Calculations on a monoclinic Nb₂Se₃ (101̄)/monoclinic Ta₂O₅ (111) stack with r2SCAN+rVV10 with HSE06 band edges (remark: this method failed a lab check: a barrier's change between two metals on one substrate) yield an electron Schottky barrier of 1.41 eV and a hole Schottky barrier of 3.28 eV.